Calculated properties

r2SCAN+SOC gives orthorhombic MoSi4Ta2Ti [Pmm2] (+1% uniaxial strain along [010]) a density of electronic states g(E) within roughly 0.2 eV on either side of the Fermi level of 0.405 states/eV per atom, an energy relative to the unstrained structure of 0.994 meV per atom and a uniaxial stress (tension positive) of 2.045 GPa.
MS0 predicts that cubic Ba2IrPtS6 [Fm-3m] has a ΔHf of -0.68 eV atom⁻¹.
WC gives tetragonal BeCo2Si [P4/mmm] a density of electronic states g(E) within roughly 0.2 eV on either side of the Fermi level of 0.415 states/eV per atom and a Fermi velocity averaged over the Fermi surface of 2.645 10⁵ m/s.
MACE-MPA-0 (machine-learned potential) predicts that tetragonal Co5Cr [P4/mmm] has a GH of 102.1 GPa, a Hill-averaged Young's modulus of 263.8 GPa, a C11 of 375.7 GPa, a C12 of 94.80 GPa, a C13 of 165.2 GPa and a C33 of 296.8 GPa.
PBEsol predicts that tetragonal GeIn2Zr5 [I4/mmm] has a volume of 20.5 Å3/atom.
HSE06+D3 predicts that Lu2S3 [R-3m] (+2% biaxial strain in the (0001) plane, other dimensions held) has a CBM effective mass of 0.61 m_e.
r2SCAN gives orthorhombic AlCuZr [Imma] (remark: doubtful) a net magnetization of 0.35 μB per atom.
r2SCAN gives tetragonal Fe4NiPt4 [I4/mmm] (at 4 GPa) a net magnetization of 1.61 μB per atom.
r2SCAN predicts that tetragonal CrRh2 [I4/mmm] has a volume of 13.0 Å3/atom.
PBEsol predicts that orthorhombic Co6Fe5Ga [Cmmm] (+2.25% shear strain between [001] and [010]) has a density of electronic states g(E) within roughly 0.4 eV on either side of the Fermi level of 0.768 states/eV per atom, a near-EF spin polarization of -57.39 %, a max. atomic spin moment ms of 2.776 μB, an energy relative to the unstrained structure of 2.664 meV per atom and a shear stress τ of 3.405 GPa.
EAM (force field) gives monoclinic Co6Fe3Ni2Pd4 [Cm] (Cm order with 67% unlike pairs) a volume of 12.4 Å3/atom.
PET-OMat-S (machine-learned potential) predicts that tetragonal Cu8W [I4/mmm] has a wavenumber of the lowest-lying optical phonon at the Brillouin zone centre (negative if imaginary) of -63.82 cm^-1.
r2SCAN predicts that orthorhombic Co5Ni3Pt2 [Amm2] has a unit-cell parameter a of 4.090 Å, a unit-cell parameter b of 2.603 Å, a c-axis lattice parameter of 22.10 Å, a D_calc of 12.15 g/cm^3, a mean nearest-neighbour distance of 2.487 Å and a shortest Ni nearest-neighbour distance of 2.405 Å.
MACE-MPA-0 (machine-learned potential) predicts that tetragonal CoNi6Zr [P4/mmm] has a wavenumber of the lowest-lying optical phonon at the Brillouin zone centre (negative if imaginary) of 116.3 cm^-1.
HSE06 gives tetragonal Bi2O2Se [I4/mmm] (-2.4% uniaxial strain along [100], other dimensions held) a mean nearest-neighbour distance of 2.479 Å, a shortest Se nearest-neighbour distance of 3.248 Å and a maximum distance from Se to its first-shell neighbors of 3.876 Å.
r2SCAN gives Mg4Zn4S7Se [P3m1] a volume of 21.4 Å3/atom.
GLLB-SC predicts that monoclinic CoI3 [C2/m] (+1.6% uniaxial strain along [010]) (remark: doubtful) has a CBM effective mass of 1.14 m_e.
r2SCAN predicts that monoclinic Ga4La5 [C2/m] has a density of electronic states g(E) within roughly 0.2 eV on either side of the Fermi level of 0.773 states/eV per atom.
r2SCAN predicts that rhombohedral Al5As4In2P3 [R3m] (at 2 GPa) has a hole conductivity effective mass (directional harmonic mean) of 0.316 m_e.
MACE-MPA-0 (machine-learned potential) gives monoclinic Ba2CaO6Ta [C2/m] (-0.5% biaxial strain in the (001) plane) a volume of 15.8 Å3/atom.
PBEsol gives tetragonal ordered Ag3Ta0.5Nb0.5S4 [P-4m2] a volume of 26.2 Å3/atom.
PET-OMat-S (machine-learned potential) gives trigonal Ta2W7 [P-3m1] a GH of 112.2 GPa, a Hill-averaged Young's modulus of 295.9 GPa, a C11 of 417.4 GPa, a C12 of 194.4 GPa, a C13 of 201.5 GPa and a C33 of 409.9 GPa.
r2SCAN+rVV10 predicts that rhombohedral ordered Cd0.6Mg0.4Se0.8Te0.2 [R3m] has a CBM effective mass of 0.15 m_e.
PBEsol gives Li4CaBi2 [R-3m] a calculated band gap Eg of 0.48 eV.
r2SCAN+D3(BJ) gives Te2BiAsCl2 [Cm] a GH of 13.83 GPa, a Hill-averaged Young's modulus of 34.64 GPa and a Poisson's ratio (Hill) of 0.252.
PBEsol gives TiAgCu2 [Pmm2] a volume of 13.9 Å3/atom.
r2SCAN predicts that orthorhombic Pb3Si2Sn5 [Imm2] (-4.5% biaxial strain in the (010) plane) has a maximum distance from Si to its first-shell neighbors of 2.708 Å and a strain perpendicular to the (010) plane of 4.428 %.
EAM (force field) predicts that trigonal Co2PdPt [P3m1] has an incompressibility of 218 GPa.
PBEsol gives H4Hg2N2BrCl [Pmm2] (+2.4% biaxial strain in the (001) plane) a CBM effective mass of 0.54 m_e.
LDA gives WNb2Pt [Amm2] (on the lattice of WMo2Pt) (remark: doubtful: a control may not isolate what it is meant to, or may not be quite as described) a density of electronic states g(E) within roughly 0.2 eV on either side of the Fermi level of 0.893 states/eV per atom.
LAK predicts that orthorhombic Au2Cu [Fmmm] (I4/mmm order) has a density of electronic states g(E) within roughly 0.4 eV on either side of the Fermi level of 0.267 states/eV per atom.
LDA predicts that rhombohedral Co3Pu [R-3m] (+1.5% biaxial strain in the (0001) plane) (remark: doubtful) has a calculated band gap Eg of 0.00 eV.